| Formula | Symmetry | System | Functional | Result |
|---|---|---|---|---|
| β-GaSe | P63/mmc, #194 | +1.5% uniaxial deformation along [1-100], cell otherwise fixed | PET-OMat-S+D3(BJ) (machine-learned potential) | lowest optical phonon at the zone centre (negative if imaginary) 17.64 cm⁻¹ |
| YAl3N4 | R3m | - | GGA-PBEsol | lowest optical phonon at the zone centre (negative if imaginary) 44.53 cm⁻¹; mean electronic relative permittivity 5.859; long-wavelength refractive index (mean over directions) 2.421; birefringence (extraordinary less ordinary index) -0.145 |
| indium gallium aluminum phosphide InGa2AlP4 | I-42m, #121 | - | GGA-PBEsol | lowest optical phonon at the zone centre (negative if imaginary) 86.46 cm⁻¹ |
| intermetallic Hf2CoSn3 | Cmmm, #65 | - | GGA-PBEsol | lowest optical phonon at the zone centre (negative if imaginary) -38.47 cm⁻¹ |